| compound | symmetry | case | theory | strain-induced change in total energy [meV atom⁻¹] | average in-plane stress (tensile positive) [GPa] |
|---|---|---|---|---|---|
| Al3As2P | I-4m2 | +1% biaxial strain in the (001) plane | PBEsol+D3 | 1.475 | 1.085 |